Computed values

## Bi1 K1 O6 Ti2 [R3, no. 146]
revTPSS results
onset of strong absorption (10 per μm): 3.270 eV
reflectance at 589 nm: 21.77 %
refractive index at 589 nm: 2.749
extinction coefficient at 589 nm: 0.000
refractive index at 193 nm: 1.915
extinction coefficient at 193 nm: 1.696

## LiAlSe2 [Pmm2]
r²SCAN results
onset of strong absorption (10 per μm): 4.505 eV
reflectance at 589 nm: 15.80 %
refractive index at 589 nm: 2.319
extinction coefficient at 589 nm: 0.000
refractive index at 193 nm: 2.442
extinction coefficient at 193 nm: 1.611

## Cl6 Ga1 Sc1 [C2, no. 5]
HSE06+D3 results
onset of strong absorption (10 per μm): 5.041 eV
reflectance at 589 nm: 8.739 %
refractive index at 589 nm: 1.839
extinction coefficient at 589 nm: 0.000
refractive index at 193 nm: 2.035
extinction coefficient at 193 nm: 0.513

## ordered Cd0.6Zn0.4S [I-4m2, no. 119]
GGA-PBEsol results
onset of strong absorption (10 per μm): 2.874 eV
reflectance at 589 nm: 21.53 %
refractive index at 589 nm: 2.707
extinction coefficient at 589 nm: 0.238
refractive index at 193 nm: 2.039
extinction coefficient at 193 nm: 1.928

## Ga1 Na1 Te2 [P-4m2, no. 115], ε_biax = -0.5% in the (001) plane
HLE17 results
onset of strong absorption (10 per μm): 2.698 eV
reflectance at 589 nm: 20.80 %
refractive index at 589 nm: 2.671
extinction coefficient at 589 nm: 0.107
refractive index at 193 nm: 2.245
extinction coefficient at 193 nm: 1.532

## CuAgSiSSe2 [P21]
SG4 results
onset of strong absorption (10 per μm): 1.811 eV
reflectance at 589 nm: 34.10 %
refractive index at 589 nm: 3.477
extinction coefficient at 589 nm: 1.030
refractive index at 193 nm: 2.164
extinction coefficient at 193 nm: 1.720

## SnTe [F-43m]
r²SCAN results
onset of strong absorption (10 per μm): 1.001 eV
reflectance at 589 nm: 30.24 %
refractive index at 589 nm: 3.041
extinction coefficient at 589 nm: 1.052
refractive index at 193 nm: 0.834
extinction coefficient at 193 nm: 1.694
measured: SnTe (Fm-3m): refractive index 6.5 (at 1000 nm, 298 K)

## B3N2P [Fmm2], at 2 GPa
HSE06+D3(BJ) results
onset of strong absorption (10 per μm): 3.219 eV
reflectance at 589 nm: 20.72 %
refractive index at 589 nm: 2.671
extinction coefficient at 589 nm: 0.002
refractive index at 193 nm: 1.962
extinction coefficient at 193 nm: 0.933

## Sr2HgGe [Fm-3m]
HSE results
onset of strong absorption (10 per μm): 0.512 eV
reflectance at 589 nm: 68.94 %
refractive index at 589 nm: 1.708
refractive index at 193 nm: 0.961

## wurtz-stannite Cu2ZnGeSe4, cell parameters taken from Cu2ZnSiSe4
r²SCAN results
onset of strong absorption (10 per μm): 1.750 eV
reflectance at 589 nm: 29.84 %
refractive index at 589 nm: 3.235
extinction coefficient at 589 nm: 0.713
refractive index at 193 nm: 2.288
extinction coefficient at 193 nm: 1.965

## ordered Li4Sn0.5Ge0.5O4 [Amm2, no. 38]
GGA-PBEsol results
onset of strong absorption (10 per μm): 3.927 eV
reflectance at 589 nm: 9.548 %
refractive index at 589 nm: 1.894
extinction coefficient at 589 nm: 0.000
refractive index at 193 nm: 2.143
extinction coefficient at 193 nm: 0.491

## Al6NP4As [P3m1], at 8 GPa
M06-SX results
onset of strong absorption (10 per μm): 4.306 eV
reflectance at 589 nm: 22.90 %
refractive index at 589 nm: 2.835
extinction coefficient at 589 nm: 0.020
refractive index at 193 nm: 2.572
extinction coefficient at 193 nm: 3.261